Calculated properties

otherwise hydrogen-covered silicon (110) face, band of the rock of SiH2 bonded to C and Si (mixed with the motion of the slab's own bonds; one mode per cell) at the reacting site before the step SiH2CH3* → SiH* + CH4(g) (at two bonded surface atoms (Si-SiH2CH3 and Si-H)), cell area 1.3 nm² by r2SCAN+rVV10 (remark: not checked against measurements; this method's intensities are noisy on Si and Ge, and weak ones by twofold or more; less sure, as it couples to atoms that were held) → IR band intensity per simulation cell (electric field along the surface normal) 0.0 km/mol